tetragonal CuAlSiSe4 (I-4, no. 82)
functional: a search for surface states (r2SCAN)
calculated extension of empty surface states into the gap from the conduction band edge: 0.20 eV
calculated band gap narrowing due to occupied surface states: 0.51 eV
calculated combined extension of occupied and unoccupied surface states into the gap: 0.71 eV

CuGeAsTe (R3m)
functional: r2SCAN+rVV10
remark: with most of the surface rearranged
elongation of the equilibrium crystal habit: 1.28
particle flatness (Wulff model): 1
fractional area of the dominant set of symmetry-equivalent faces on the Wulff polyhedron: 60 %
weighted surface energy of the Wulff shape: 0.50 J/m²
formation energy of a 5-nanometer particle: 0.062 eV per atom
sphericity of the Wulff shape: 0.91

triclinic K2Cd(SeO4)2·2H2O (P-1, no. 2), neutral V_K defect
functional: r2SCAN
vacancy-induced change in total magnetic moment: 0.94 μ_B

trigonal Ge5As2Te8 (P-3m1, no. 164)
functional: r2SCAN+D4
magnetic moment: 0.00 μB/atom

monoclinic BaMg6Si2 (C2/m, no. 12)
functional: r2SCAN
bulk modulus K: 40 GPa

tetragonal Ga4SnSb2Se (I-4, no. 82)
functional: r2SCAN+rVV10
bulk modulus K: 53 GPa

Tm2Ti2O7 (Fd-3m), (110) surface
functional: G₀W₀@r2SCAN, with the vacuum from r2SCAN
remark: 4f levels left out
G0W0 electron affinity of the most stable surface: 2.60 eV
G0W0 ionization potential of the most stable surface: 7.28 eV

ε-Cu3Sb (Pmmn), (001) surface
functional: PBEsol
work function φ: 4.50 eV